r²SCAN run on TiPt3 (Pm-3m, #221), slip by 1/2[1-10] on the (111) plane, glide plane in the 2.26 Å interlayer gap (remark: not checked against measurements) finished: unstable stacking fault energy γ_usf with in-plane relaxation also allowed = 687 mJ/m², normalized displacement at the GSFE curve maximum, with sideways relaxation also allowed = 0.66